HSEsol run on LiCaCoH6 (F-43m), (110) surface, 7.1 Å film finished: ionisation energy = 6.67 eV
HSE06 run on Ba3SrMg8 (P3m1), La substituting for Ba (next to 3 Ba, 12 Mg and 1 Sr), 1 in 9 finished: energy of substitution = 0.05 eV
r2SCAN+D3(BJ) run on Hf4S5Se2Te (Cm), neutral vacancy on the hafnium sublattice (VHf) (next to 3 S, 1 Se and 2 Te), calculated in a cell of 24 atoms (remark: doubtful: the cell, or its vacuum, may be too small for this result) finished: average outward displacement of the defect's nearest neighbors = 0.149 Å, maximum host-atom displacement Δr_max = 0.980 Å
LDA run on Te2As2Se, sheet finished: ionisation energy = 5.19 eV
r²SCAN run on C15b MgLaNi4, neutral vacancy on the lanthanum sublattice (VLa), pure-element reservoirs, 24-atom supercell finished: formation enthalpy = 2.57 eV
PBEsol run on Ba2CoN2 (C2/m) finished: theoretical bandgap energy = 0.00 eV
PBEsol run on HfS (I41md), (100) surface, 11.8 Å film finished: ionisation energy = 4.25 eV
HSE06 run on KNaTeBr6 (P312), neutral vacancy on the bromine sublattice (VBr), calculated in a cell of 27 atoms finished: theoretical electronic gap between occupied and empty levels = 1.581 eV, net spin magnetisation per cell = 1 μ_B, maximum atom-resolved spin moment = 0.404 μ_B
HSE06 run on Eu2H3Cl (P-3m1), neutral H vacancy (12-fold site), 24-atom cell finished: theoretical width of the largest electronic gap close to EF = 0.672 eV, net spin magnetisation per cell = 57 μ_B, maximum atom-resolved spin moment = 6.740 μ_B
HSE06 run on Pd2Au8Ag, film with its surfaces parallel to the (110) planes, film thickness ~8 Å, plane indexed on the ordered lattice finished: electron work function = 4.93 eV
vdW-DF3-opt1 run on BaZrN2, (100) film, about 10 Å thick, with Sr for the outermost Ba finished: theoretical bandgap energy = 1.12 eV
r2SCAN+rVV10 run on YRu4P2 (P42/mnm), substitutional copper on the ruthenium site (CuRu), 1 out of 16 finished: energy of substitution = 0.53 eV
HISS run on Zr2TiN(11-20) slab (P63/mmc), 4.8 Å slab finished: theoretical bandgap energy = 0.00 eV
vdW-DF run on CsLi2H6N3 (Cmcm), substitutional phosphorus on the nitrogen site (PN) (5-fold site), 1 out of 12 finished: theoretical width of the largest electronic gap close to EF = 2.483 eV, theoretical electronic gap between occupied and empty levels = 2.483 eV
r²SCAN run on Sc4RuPd3 (P4/mmm) finished: length of lattice vector a = 3.237 Å, c-axis length = 13.31 Å
r2SCAN+D3(BJ) run on AsS (P212121) finished: length of lattice vector a = 5.508 Å, unit cell dimension b = 8.377 Å, c-axis length = 9.615 Å
r2SCAN+rVV10 run on SrCaGa4O8 (Imm2), neutral oxygen interstitial (O_i), pure-element reservoirs, 28-atom supercell (remark: doubtful: it includes the strain energy of another functional's geometry) finished: formation enthalpy = 1.05 eV
PET-OMAD-S (machine-learned potential) run on PtPdTe2Se2 (Pc), substitutional iodine on the tellurium site (ITe) (next to 1 Pd, 2 Pt and 1 Se), 1 out of 8 finished: energy of substitution = 0.39 eV
PBEsol run on Ca4SiGeO8 (Cmmm) finished: formation energy referenced to the I4/mmm phases of Ca2SiO4 and Ca2GeO4 = 1.073 meV per atom
r²SCAN run on Ba3In2Bi4 (C2/m) finished: enthalpy of formation = -0.82 eV/atom
r²SCAN run on Sr2Au4InSn3 (C222) finished: density of states within about 0.4 eV of the Fermi energy = 0.389 states/eV per atom
r2SCAN+D3(BJ) run on Mg3Y2Si3N8 (Pm), neutral vacancy on the silicon sublattice (VSi) (site 2 of 2), calculated in a cell of 32 atoms finished: net spin magnetisation per cell = 4 μ_B, maximum atom-resolved spin moment = 0.664 μ_B
r²SCAN run on GaAl5N6 (P3m1), neutral aluminum on the gallium site (AlGa), calculated in a cell of 48 atoms finished: theoretical width of the largest electronic gap close to EF = 4.317 eV, theoretical electronic gap between occupied and empty levels = 4.317 eV
PBEsol run on Hf2TiMoN2 (Amm2), substitutional sulfur on the nitrogen site (SN) (next to 4 Hf, 1 Mo and 1 Ti), 1 out of 8 finished: density of states within about 0.4 eV of the Fermi energy = 0.590 states/eV per atom